Computed values

Q: What does HSE06 give for a (100) slab of tetragonal ordered HgSn₀.₅Si₀.₅As₂ [I4̄, No. 82] (film thickness 12.0 Å)?
A: The electron affinity is 4.16 eV.

Q: What does vdW-DF-cx give for triclinic Zr₄Cd₂O [P1̄, No. 2]?
A: The electronic DOS in a window of about ±0.4 eV centered on the Fermi energy is 0.825 states/eV per atom.

Task: estimate the HSE06+D3(BJ) result for a neutral vacancy on the sulfur sublattice (next to 1 Sn and 2 Zr) in monoclinic Zr₂Sn₃S₃Se₇ [Cm, No. 8] (30 atoms per supercell, pure elements as reference) (remark: doubtful: it includes the strain energy of another functional's geometry).
Answer: formation energy E_f 2.77 eV

Task: estimate the AM05 result for a neutral Zn vacancy (site 3 of 4) in HfTi3Zn8 [P3m1] (36-atom cell, from the pure elements) (remark: doubtful: it includes the strain energy of another functional's geometry).
Answer: formation energy E_f 2.42 eV

Task: estimate the GAM result for a neutral vacancy on the nitrogen sublattice (next to 1 Ge and 3 Si) in rhombohedral ordered SnGe₀.₅Si₁.₅N₄ [R3m, No. 160] (28 atoms per supercell, pure elements as reference) (remark: doubtful: it includes the strain energy of another functional's geometry).
Answer: formation energy E_f 2.50 eV

Task: estimate the r2SCAN+rVV10 result for a (101) slab of tetragonal Ti₅WCo₄ [P4/mmm, No. 123] (film thickness 11.8 Å).
Answer: electronic DOS in a window of about ±0.2 eV centered on the Fermi energy 1.184 states/eV per atom

Task: estimate the r2SCAN result for a (101) slab of tetragonal Nb₅AlSn₂ [I4/mcm, No. 140] (film thickness 4.6 Å).
Answer: electronic DOS in a window of about ±0.2 eV centered on the Fermi energy 0.743 states/eV per atom

Task: estimate the HSEsol result for monoclinic Mg₃Cd₄S₆Se [Cm, No. 8].
Answer: calculated largest E_g near the Fermi energy 2.533 eV and calculated occupied-unoccupied gap 2.533 eV

Q: What does HSE06 give for a (100) slab of monoclinic ordered HgS₀.₆Se₀.₄ [C2, No. 5] (film thickness 14.2 Å)?
A: The ionization energy is 6.30 eV.

Q: What does DSH give for a neutral vacancy on the oxygen sublattice (site 2 of 4) in triclinic AgNiSO₄F [P1̄, No. 2] (supercell size: 32 atoms)?
A: The calculated largest E_g near the Fermi energy is 5.515 eV, the calculated occupied-unoccupied gap is 5.515 eV, the total spin magnetic moment of the cell is 0.000 Bohr magnetons and the highest spin magnetic moment among all atomic sites is 1.853 Bohr magnetons.

Q: What does mBEEF give for a (010) slab of monoclinic ordered In₀.₂₅Al₀.₇₅P [Cm, No. 8] (film thickness 7.9 Å)?
A: The ionization energy is 6.15 eV.

Q: What does r2SCAN+SOC give for the (110) surface of SnPtS2Te2 [Imm2] (10.8 Å film)?
A: The calculated lowest direct band-gap energy E_dir is 0.387 eV.

Task: estimate the HSE06 result for a (110) slab of tetragonal Ni₂GaSi [P4/mmm, No. 123] (film thickness 5.9 Å).
Answer: calculated band-gap energy 0.00 eV

Q: What does HSE06 give for a neutral vacancy on the niobium sublattice (site 1 of 4) in cubic TiNb₁₅ [Pm3̄m, No. 221] (32-atom host supercell, Ti-rich regime) (remark: doubtful: it includes the strain energy of another functional's geometry)?
A: The formation energy E_f is 2.59 eV.

Task: estimate the vdW-DF-cx result for Lu substituting for Pt in PtCoO2 [R-3m] (1 in 7).
Answer: electronic DOS in a window of about ±0.4 eV centered on the Fermi energy 0.303 states/eV per atom

Task: estimate the MACE-MPA-0 (machine-learned potential) result for scandium incorporated on the silver sublattice in L12 Pt₃Ag (1-in-8 replacement).
Answer: substitutional energy -4.50 eV

Task: estimate the r2SCAN result for gallium incorporated on the zinc sublattice in rhombohedral ZnPbF₆ [R3̄, No. 148] (1-in-4 replacement).
Answer: calculated largest E_g near the Fermi energy 3.168 eV and calculated occupied-unoccupied gap 0.000 eV

Task: estimate the HSE03+SOC result for a (010) slab of orthorhombic ordered Cd₀.₈Zn₀.₂S₀.₈Se₀.₂ [Imm2, No. 44] (film thickness 4.1 Å).
Answer: electron affinity 3.50 eV

Task: estimate the r2SCAN result for gold incorporated on the ruthenium sublattice in cubic ScHfRuNi [F4̄3m, No. 216] (1-in-8 replacement).
Answer: electronic DOS in a window of about ±0.4 eV centered on the Fermi energy 0.666 states/eV per atom

Q: What does PBEsol give for a thin (100)-oriented layer of VRhAs (thickness ~12 Å, P replacing the outermost As atoms)?
A: The work function φ is 4.15 eV.

Task: estimate the r2SCAN result for a neutral Pd vacancy (8-fold site) in Pd8AuSn6 [R-3] (30-atom cell).
Answer: average outward relaxation of the first-neighbor shell around the defect -0.185 Å and greatest distance moved by any host atom 0.430 Å

Task: estimate the r2SCAN result for the (110) surface of V3W [Fm-3m] (4.3 Å film).
Answer: electronic DOS in a window of about ±0.2 eV centered on the Fermi energy 1.488 states/eV per atom

Q: What does mBEEF give for Sb substituting for Ti in AgCrTiS4 [I212121] (1 in 4)?
A: The highest spin magnetic moment among all atomic sites is 3.020 Bohr magnetons.

Q: What does r2SCAN give for tetragonal Ba₃LaAg₄ [P4/mmm, No. 123]?
A: The electronic DOS in a window of about ±0.4 eV centered on the Fermi energy is 0.825 states/eV per atom.

Task: estimate the HSE06 result for aluminum incorporated on the gallium sublattice (site 2 of 6) in monoclinic ordered GaAs₀.₂₅Sb₀.₇₅ [Cm, No. 8] (12.5% Al substitution).
Answer: calculated largest E_g near the Fermi energy 0.811 eV and calculated occupied-unoccupied gap 0.811 eV
When undoped GaAs0.25Sb0.75 (alloy, F-43m) is measured, the band gap is 0.68 eV (polycrystal, 300 K, optical).

Q: What does PBEsol give for a neutral vacancy on the oxygen sublattice (5-fold site) in tetragonal Ba₂CuWO₆ [I4/mmm, No. 139] (30 atoms per supercell, pure elements as reference) (remark: doubtful)?
A: The formation energy E_f is 3.04 eV.

Q: What does PBEsol+DMFT give for hexagonal Y₃RhAl₃Ge₂ [P6̄2m, No. 189]?
A: The calculated band-gap energy is 0.00 eV.

Q: What does r2SCAN give for a (112̄0) slab of trigonal Mo₃MnGa₂C₂ [P3m1, No. 156] (film thickness 4.5 Å)?
A: The surface energy per unit area is 2.17 J m-2.

Task: estimate the MACE-MPA-0 (machine-learned potential) result for tetragonal MnAl₂Ga [P4₂/mnm, No. 136].
Answer: G_H 53.27 GPa, aggregate Young's modulus Y (VRH) 134.9 GPa, single-crystal elastic constant C11 147.0 GPa, single-crystal elastic constant C12 61.98 GPa, single-crystal elastic constant C13 76.40 GPa and single-crystal elastic constant C33 143.2 GPa

Task: estimate the r2SCAN+rVV10 result for boron incorporated on the zinc sublattice (site 2 of 2) in 4H-zinc(II) sulfide (1-in-16 replacement) (remark: doubtful: the moment doesn't fit the electron count, so bands are partly filled on this k-mesh).
Answer: total spin magnetic moment of the cell 0.667 Bohr magnetons and highest spin magnetic moment among all atomic sites 0.135 Bohr magnetons

Task: estimate the HSE06 result for titanium incorporated on the tantalum sublattice in tetragonal TaVAl₆ [P4/mmm, No. 123] (1-in-4 replacement).
Answer: electronic DOS in a window of about ±0.4 eV centered on the Fermi energy 0.166 states/eV per atom

Task: estimate the PBEsol result for a (010) slab of monoclinic K₂PbSn₂Se₄ [C2/m, No. 12] (film thickness 8.3 Å).
Answer: surface energy per unit area 0.27 J m-2